Simulation summary

tantalum manganese selenide Ta₃MnSe₈ in #44, Bi at the Se position (site 4 of 4), substituted fraction x = 1/16; HSEsol (remark: not the ground state); net spin moment of the cell: 6.783 μB; largest spin moment on one atom: 3.862 μB
rubidium copper hafnium telluride Rb₂Cu₂HfTe₄ in #21, Sb at the Te position, substituted fraction x = 1/16; DFT-r2SCAN; net spin moment of the cell: 1 μB; largest spin moment on one atom: 0.225 μB